- a shorted capacitor of polar (Pca21) HfO2 (001) between Co-ended CoSi2(001) electrodes, 8 cation planes thick, fluorite-type CoSi2 strained to fit the film, abrupt single-domain model, polarization counted from cubic fluorite: self-consistent HSE06 on r²SCAN+rVV10 geometries (remark: the same calculation in HSE06 missed its lab check; the electrode is strained by up to 5.6%; sensitive to the k-mesh; a hybrid is unreliable in the metal) Schottky barrier for holes Φ<sub>Bp</sub> (P toward the contact) 2.19 eV